crystal & case & method & remark & (+1/0) charge transition level above the VBM of InAs [eV] \\
\hline
arsenic vacancy (V_As) close to the interface of indium-terminated InAs(001) with Al$_2$O$_3$ & 2.0 Å into the InAs from interface 1, the upper cation-terminated (001) face of InAs against Al2O3, at a site bonded to 4 In & DFT (r2SCAN) & one site in one model; one charge is only metastable; a nearby site is lower; a lower state of another sort isn't counted; includes a wider rearrangement of the stack; the defect moves or rebonds away from this site; not converged with the cell's size; a charge may be bound only by the small cell; the same calculation in HSE06 missed its lab check & 0.86 \\